DFT-r2SCAN predicts that neutral aluminum on the gold site (Al$_{Au}$) (12-fold site) in Au$_{4}$Ag$_{3}$Al [P4/mmm, no. 123] (32-atom cell) has a mean density of states in a window of roughly ±0.4 eV centred on E$_{F}$ of 0.258 states/eV per atom. DFT (LDA) predicts that Ge$_{14}$Sb$_{2}$Se$_{19}$ [R3, no. 146] (far pair) has a mean density of states in a window of roughly ±0.4 eV centred on E$_{F}$ of 0.408 states/eV per atom. HSEsol predicts that lithium at the silicon position (Li$_{Si}$) (next to 1 C) in Ge$_{5}$Si$_{2}$C$_{9}$ [Pm, no. 6] (25% Li) has a mean density of states in a window of roughly ±0.4 eV centred on E$_{F}$ of 0.102 states/eV per atom. DFT-PBEsol gives tantalum at the niobium position (Ta$_{Nb}$) in NbRh$_{4}$Al$_{5}$ [P4/mmm, no. 123] (1 in 4) a mean density of states in a window of roughly ±0.4 eV centred on E$_{F}$ of 0.349 states/eV per atom. r2SCAN+D3(BJ)-ATM gives a neutral O vacancy in SrAgO2 [P4/mmm] (32-atom cell) a mean density of states in a window of roughly ±0.4 eV centred on E$_{F}$ of 0.150 states/eV per atom. vdW-DF2 gives MgZnGa [P-6m2] a mean density of states in a window of roughly ±0.4 eV centred on E$_{F}$ of 0.298 states/eV per atom. r2SCAN+rVV10 gives the neutral magnesium vacancy (V$_{Mg}$) (site 2 of 5) in Mg$_{13}$Co [C2/m, no. 12] (28-atom cell) a mean density of states in a window of roughly ±0.4 eV centred on E$_{F}$ of 0.416 states/eV per atom. HSE12s predicts that VB [I41/amd] has a mean density of states in a window of roughly ±0.4 eV centred on E$_{F}$ of 0.265 states/eV per atom.